Calculations on ZrN (Fm-3m) (on the lattice of NbN) with DFT (LDA) yield an electronic DOS in a window of about ±0.2 eV centered on the Fermi energy of 0.278 states/eV per atom.
Calculations on hexagonal GaAs (P6₃/mmc, no. 194) with DFT-PBE yield an electronic DOS in a window of about ±0.2 eV centered on the Fermi energy of 0.443 states/eV per atom, a Fermi velocity averaged over the Fermi surface of 8.524 10⁵ m/s and a relative energy vs. the sphalerite-type polymorph of 353.8 meV atom⁻¹.
Calculations on monoclinic Y₃Sb₃V₂O₁₄ (C2, no. 5) with PBE+U yield a magnetization M of 0.00 Bohr magnetons per atom.
Calculations on monoclinic Ta₂Sr₃S₇ (C2/m, no. 12) (P = 1 GPa) with PET-OMat-S (machine-learned potential) yield a mean atomic volume of 23.5 Å^3/atom.
Calculations on CuPt-ordered In₀.₅Ga₀.₅P (R3m, no. 160) with DFT (LDA) yield a mean atomic volume of 22.3 Å^3/atom.
Calculations on tetragonal TlAuTe₂ (I4̄m2, no. 119) with DFT-PBEsol yield a lowest optical-branch frequency at the BZ center (negative for an imaginary mode) of 40.07 cm⁻¹.
Calculations on trigonal ordered GaSe₀.₇₅S₀.₂₅ (P3m1, no. 156) with PET-OMat-S+D3(BJ) (machine-learned potential) yield a mean atomic volume of 23.7 Å^3/atom.
Calculations on tetragonal ordered W₀.₅Mo₀.₅O₃ (P4mm, no. 99) with SevenNet-0 (machine-learned potential) yield a lowest optical-branch frequency at the BZ center (negative for an imaginary mode) of -66.80 cm⁻¹.
Calculations on orthorhombic PHF₂ (P2₁2₁2₁, no. 19) (P = 1.5 GPa) with r2SCAN+D3(BJ) yield a longest H–X distance (X = first-shell neighbor) of 1.403 Å and a relative change in volume ΔV/V0 of -8.264 %.
Calculations on Sc4YInN6 (Pm) with DFT-PBEsol yield a calculated density of 5.430 g cm⁻³, an average nearest-neighbor distance of 2.233 Å, a cell parameter a of 5.610 Å, a cell parameter along the b axis of 3.234 Å, a unit cell dimension c of 7.880 Å and a cell angle beta (conventional cell) of 90.17 deg.
Calculations on Ge6SiC5 (Cm) with PET-OMAD-S (machine-learned potential) yield a mean atomic volume of 13.4 Å^3/atom.
Calculations on cubic AlCuPt (F4̄3m, no. 216) with PET-OMat-S (machine-learned potential) yield a mean atomic volume of 15.9 Å^3/atom.